Calculated properties

[HSE06 hybrid DFT] In vacancy near the Al2O3/cation-terminated In0.5Ga0.5As(001) interface, 3.3 Å into the In0.5Ga0.5As from interface 2, the lower cation-terminated (001) face of In0.5Ga0.5As against Al2O3, at a site bonded to 4 As (remark: one site in one model; one charge is only metastable; includes a wider rearrangement of the stack; the defect moves or rebonds away from this site; this method missed its lab check): 0/-1 CTL relative to the In0.5Ga0.5As VBM = -0.19 eV, distance below the In0.5Ga0.5As CBM of the Fermi level at which charge states 0 and -1 have equal formation energy = 0.71 eV, (0/-1) charge transition level above the VBM of amorphous Al2O3 = 1.72 eV, energy from the 0/-1 transition level up to the amorphous Al2O3 CBM = 3.72 eV